{"formula": "GaN (gallium nitride)", "case": "F_{i}–Be_{Ga} pair, charge -1, spin 1/2, about Cs symmetry, nucleus: Ga with 4 N at 1.96 to 1.97 Å, 2.46 Å from the atom with the most spin", "xc": "hybrid DFT (HSE06)", "⁶⁹Ga quadrupole coupling constant [MHz]": 5.64, "EFG asymmetry parameter η": 0.51, "site spin magnetisation (Voronoi-cell integration) [electrons]": 0.003, "Ns↑ − Ns↓ in the atom's PAW sphere [electrons]": -0.005, "p-orbital spin population in the atom's PAW sphere [electrons]": -0.005, "d contribution to the site's PAW-sphere spin magnetisation [electrons]": 0.008}